Computed values

| compound | method | remark | result |
|---|---|---|---|
| an O vacancy holding one H in amorphous In-Ga-Sn oxide (In:Ga:Sn = 4:1:1) | HSE06 (relaxed in HSE06) | a learned potential made the glass; not checked against measurements; leaves out levels buried in the valence band; some of its traps are shallow in r2SCAN, and may ionise in a larger cell | SD over sites of the filled KS defect level, q = -1 0.29 eV |
| H at an O vacancy site in amorphous In Sn oxide with In and Sn in the atomic ratio 5:1 | HSE06 (relaxed in HSE06) | a learned potential made the glass; not checked against measurements; leaves out levels buried in the valence band; some of its traps are shallow in r2SCAN, and may ionise in a larger cell | SD over sites of the filled KS defect level, q = -1 0.23 eV |
| H interstitial in amorphous In-Mg-O (In:Mg = 5:1) | DD-PBE0 | a learned potential made the glass; not checked against measurements; leaves out levels buried in the valence band; some of its traps are shallow in r2SCAN, and may ionise in a larger cell | site-to-site scatter (1σ) of the occupied KS defect level, charge state -1, hydroxyl and two trapped electrons 0.42 eV |
| oxygen vacancy (V_O) in amorphous indium tin zinc oxide with In:Sn:Zn = 4:1:1 | DD-PBE0 | a learned potential made the glass; leaves out levels buried in the valence band; some of its traps are shallow in r2SCAN, and may ionise in a larger cell | SD over sites of the filled KS defect level, q = 0 0.41 eV |
| oxygen vacancy in amorphous indium–aluminum oxide (In:Al atomic ratio 2:1) | DD-PBE0 | a learned potential made the glass; leaves out levels buried in the valence band; some of its traps are shallow in r2SCAN, and may ionise in a larger cell | SD over sites of the filled KS defect level, q = 0 0.40 eV |
| oxygen vacancy (V_O) in amorphous indium gallium zinc oxide with In:Ga:Zn = 5:1:6 | DD-PBE0 | a learned potential made the glass; leaves out levels buried in the valence band; some of its traps are shallow in r2SCAN, and may ionise in a larger cell | SD over sites of the filled KS defect level, q = 0 0.38 eV |
| interstitial H in a non-crystalline In-Si-Zn mixed oxide (In:Si:Zn = 3:1:2 by moles of metal) | HSE06 | a learned potential made the glass; not checked against measurements; leaves out levels buried in the valence band; some of its traps are shallow in r2SCAN, and may ionise in a larger cell | site-to-site scatter (1σ) of the occupied KS defect level, charge state -1, hydroxyl and two trapped electrons 0.45 eV |